Simulation summary

Task: estimate the a mean-field microkinetic model on rev-vdW-DF2 (worse than guessing on published processes) result for thermal ALD of Rh on Rh(111) using (EtCp)Rh(CO)2 followed by CH$_3$CH(CH$_3$)OH (doses: 10 Pa for 2 s then 100 Pa for 10 s, with 5 s purges) (remark: this model missed its lab check; the model has no sink for the precursor's carbon, so any that stays limits growth; self-limited growth, with solid C favoured).
Answer: net number of Rh atoms deposited per unit area per cycle at 400 °C 0.16 atoms/nm²